First-principles data

1. (2×1)-reconstructed Si0.5Ge0.5(100) surface with each dimer atom terminated by one hydrogen atom, etch step (*GeH)(*Si)2SiH + HCl(g) → (*GeH)(*Si)SiHCl + *SiH (HCl breaking the Si-Si back bond), initial d(Si–H) = 1.49 Å, d(Si–Si) = 2.35 and 2.36 Å, d(Si–Ge) = 2.46 Å at the reacting Si, 2.36 Å bond cleaved, 1.22 nm² supercell: r²SCAN+rVV10 (remark: this method missed its lab check on barriers; a lower path may exist; one random arrangement of the alloy) reaction barrier measured from the adsorbed initial state 1.36 eV, saddle-point energy relative to the separated-reactant asymptote 1.18 eV, E_a,rev 1.51 eV, overall forward barrier (maximum energy rise between any two states in reaction order) 1.36 eV
2. α-cristobalite SiO2(101) with 4.9 single silanols per nm², etch step (*O)3SiBr + HCl(g) → (*O)3SiCl + HBr(g) (HCl replacing Br), 1.63 nm² cell: HSE06-D3(BJ)//r²SCAN+rVV10 with a ωB97M-V cluster correction (remark: r2SCAN+rVV10 missed its lab check on barriers) reaction barrier measured from the adsorbed initial state 2.25 eV, saddle-point energy relative to the separated-reactant asymptote 1.79 eV, reverse activation energy relative to the adsorbed products 2.14 eV
3. clean silicon (001) 2×1 surface with SB steps of the rebonded type, reaction SiH3CH3(g) → SiH2CH3* + H* (dissociative adsorption) at the two atoms of the upper terrace's last dimer (bare Si and bare Si), surface cell area 4.73 nm²: HSE06-D3(BJ)//r²SCAN+rVV10 (remark: r2SCAN+rVV10 missed its lab check on barriers; a structure isn't fully relaxed; the steps were kept buckled, though a level form with spins is lower in some methods) activation energy with respect to the adsorbed reactant 0.21 eV, max(E_j − E_i) over all states i and later states j of the reaction path 0.21 eV
4. a-Si3N4 with 4.3 NH2/nm² and 4.3 NH/nm², reaction N-H* + Si(nBu)(OH)3 → N-Si(nBu)(OH)2* + H2O (Si(nBu)(OH)3 = butyltrihydroxysilane), 1.16 nm² surface unit cell: ωB97M-V//r²SCAN+rVV10 (remark: r2SCAN+rVV10 missed its lab check on barriers; its edge-sharing tetrahedra may be unusually reactive; one patch of a glass that a learned potential made; the slab has a lower form) energy barrier with respect to the adsorbed state 1.61 eV, ΔE‡ relative to the separated reactants 0.20 eV
5. otherwise H-covered Ge(001)-2×1, reaction SbH3(g) → SbH2* + H* (dissociative adsorption) at the two atoms of one dimer (bare Ge and bare Ge), 2.56 nm² cell: r²SCAN+rVV10 (remark: this method missed its lab check on barriers) activation energy with respect to the adsorbed reactant 0.44 eV, ΔE_TS with reactants at infinite separation as reference -0.30 eV, E_a,rev 1.82 eV